DFT results

Ba2InO3Cl (P4/nmm), (100) surface, 10.5 Å film by DFT-PBEsol => ionization potential 4.58 eV
UGa3 (Pm-3m), Ga-site Pb (Pb_Ga), 1 in 24 by DFT-PBEsol => substitutional energy 0.70 eV
Pt2Pd (I4/mmm), (110) surface, 3.9 Å film by MS-B86bl (remark: doubtful) => N(E) within ~0.2 eV of E_F 1.778 states/eV per atom
In3Al3P2As4 (P3m1), P-site Ge (Ge_P) (next to 4 Al), 1 in 6 by DFT-PBEsol (remark: doubtful) => substitutional energy 1.67 eV
Ba5CaSi12 (C2/m), far pair by DFT-HSE06 => N(E) within ~0.4 eV of E_F 0.451 states/eV per atom
Zr2Rh2Ag (P4/mbm), (100) surface, 11.2 Å film by r²SCAN+SOC => surface energy 1.94 J/m2
tetragonal SrNbO3, (100) surface, 8.5 Å film by DFT-PBEsol => N(E) within ~0.2 eV of E_F 0.389 states/eV per atom
K3WO3F3 (R3), neutral O vacancy (V_O), 30-atom cell, from the pure elements by DFT-HSE06 (remark: doubtful: it includes the strain energy of another functional's geometry) => E_f 5.16 eV
Zr2GaN (R3m), (11-20) surface, 8.1 Å film by DFT-r2SCAN => N(E) within ~0.2 eV of E_F 0.583 states/eV per atom
corundum-type Ti2O3 (R-3c) by vdW-DF-cx => N(E) within ~0.4 eV of E_F 0.589 states/eV per atom
AgIn2PSe2 (I-4m2), (100) surface, 4.2 Å film by GW (G0W0 from r²SCAN) => calculated bandgap 2.02 eV
Ti2MoCu (Fm-3m), neutral Cu vacancy (V_Cu), 32-atom cell, from the pure elements by DFT-HSE06 (remark: doubtful: it includes the strain energy of another functional's geometry) => E_f 2.19 eV
ScZrTiNbC4 (Imma) by mBEEF => N(E) within ~0.4 eV of E_F 0.164 states/eV per atom
Ge2Bi2Te5 (P1) by DFT-r2SCAN => calculated width of the largest electronic gap close to E_F 0.382 eV, calculated energy gap between occupied and unoccupied states 0.382 eV
WRu3 (I4/mmm), (100) surface, 5.7 Å film by TM => N(E) within ~0.2 eV of E_F 1.196 states/eV per atom
ThSi2-type YSi2, Y-site Zr (Zr_Y), 1 in 10 by MS1 => N(E) within ~0.4 eV of E_F 0.371 states/eV per atom
CuAsSe2 (Pnma), Cu-site Mn (Mn_Cu), 25% Mn by rVV10 (remark: doubtful: the moment doesn't fit the electron count, so bands are partly filled on this k-mesh) => cell spin magnetic moment 4.572 μB, maximum spin magnetic moment on a single atom 4.039 μB
beta′-MoO3 (P21/c) by DFT-HSE06 (remark: doubtful: it includes the strain energy of another functional's geometry) => formation energy from the elements -1.87 eV/atom; vs expt.: MoO3 (orthorhombic MoO3 type, Pnma): formation enthalpy = -180.3 kcal/mol (298 K)
CsCrSe2 (R-3m), Se-site Sb (Sb_Se), 1 in 14 by DFT-r2SCAN => cell spin magnetic moment 22 μB, maximum spin magnetic moment on a single atom 3.213 μB
SrO, (10-11)-cut slab, about 15 Å thick, with Se for the outermost O by DFT-HSE06 => calculated E_g^dir 1.737 eV
In4Ga3Sb7 (R3), neutral Sb vacancy (V_Sb) (site 1 of 3), 28-atom cell by DFT (LDA) (remark: doubtful) => cell spin magnetic moment 0.219 μB, maximum spin magnetic moment on a single atom 0.025 μB
PoSe3 (Im-3m), (001) surface, 17.6 Å film by PET-MAD-S 1.6 (machine-learned potential) => surface energy 0.04 J/m2
LaY2In (I-4m2), neutral La vacancy (V_La), 36-atom cell by DFT-PBEsol => N(E) within ~0.4 eV of E_F 1.187 states/eV per atom
IrPS3Se (C2/m), nanosheet, 1 layer by HSE06+D3 => calculated E_g^dir 2.673 eV